Computed values

We ran r²SCAN+rVV10 on Cs3Rb2NaCl6 (space group C2/m) and found that its electron band mass is 0.44 m0.

We ran r²SCAN on YCrSi2 (space group Cmcm) and found that its d ln M/d ln V is 1.22 and its modulus of hydrostatic compression is 96.0 GPa.

We ran r²SCAN on La2Cu3AgSn4 (space group P-4m2) and found that its ε″ (interband, 0.5 eV) is 68, its ε″ (interband, 0.75 eV) is 31, its ε″ (interband, 1 eV) is 19, its ε″ (interband, 1.25 eV) is 19, its ε″ (interband, 1.5 eV) is 17 and its ε″ (interband, 2 eV) is 19.

When Ca2MnN3 (space group C2/c) is calculated with r²SCAN, the compression modulus is 101 GPa.

When CrCo2ZnN (space group P4/mmm) is calculated with r²SCAN, the ε″ (interband, 0.5 eV) is 34, the ε″ (interband, 0.75 eV) is 40, the ε″ (interband, 1 eV) is 29, the ε″ (interband, 1.25 eV) is 24, the ε″ (interband, 1.5 eV) is 26 and the ε″ (interband, 2 eV) is 17.

When HfMo2 (space group P63/mmc) is calculated with r²SCAN, the bare Drude plasma energy is 4.04 eV, the lowest of the three principal unscreened plasma energies is 3.53 eV, the energy of the lowest plasmon mode is 20.42 eV, the localized surface plasmon resonance quality factor −ε1/ε2 at 633 nm is 0.10, the solar energy absorption of an opaque layer is 36 % and the visible transmittance T_vis at a film thickness of 10 nm is 12 %.

We ran r²SCAN on ScNb2B4 (space group Immm) and found that its ε″ (interband, 0.5 eV) is 36, its ε″ (interband, 0.75 eV) is 21, its ε″ (interband, 1 eV) is 18, its ε″ (interband, 1.25 eV) is 19, its ε″ (interband, 1.5 eV) is 19 and its ε″ (interband, 2 eV) is 18.

When Ir3Ge2 (space group Cmcm) is calculated with r²SCAN, the mean ε2 over 800–2500 nm (interband only, no Drude term) is 21.